compound; symmetry; functional; result
MgAlTa2N5; Cm; r²SCAN; ΔE_f -1.24 eV per atom
BaTeO2F2; P3121; GGA-PBE; "density 4.85 g/cm³; energy above the lowest-energy combination of other phases 169 meV/atom; atomization energy per atom 4.42 eV per atom"